First-principles data

crystal & space group & method & remark & average Te-site bond length (3 nearest neighbors) [Å] \\
\hline
Al2GaTe3 & C2/m & HSE06+D3 & - & 2.672 \\
Ti$_2$SnPtTe$_8$ & No. 10 & r2SCAN+D3(BJ) & - & 2.803 \\
ZrSn$_3$Te$_8$ & No. 8 & r2SCAN+D3(BJ) & - & 2.947 \\
MoVPt$_2$Te$_8$ & No. 3 & r2SCAN+rVV10 & doubtful & 2.726 \\
MoPt$_3$Te$_8$ & No. 12 & r2SCAN+rVV10 & - & 2.709 \\
HfSnPt$_2$Te$_8$ & No. 10 & r2SCAN+rVV10 & - & 2.815 \\